Crystal & System & Theory & Remark & Quadrupole coupling C_Q of ⁶⁷Zn [MHz] \\
\hline
amorphous InGaZnO4 (cooled at 3 K/ps) & Zn atom (bonded to 4 O; 2.56 Å from the defect) at interstitial H (charge -1; as a hydroxyl; nearest metals In at 2.5 Å, Zn at 2.6 Å, In at 2.6 Å, Ga at 2.8 Å and Zn at 2.8 Å) & HSE06 on r²SCAN geometries & such values missed their lab check; a learned potential made the glass; it may ionize in a larger cell; metals trap two of the electrons, and in HSE06 such forms are almost never as stable as charge +1 & -13.3 \\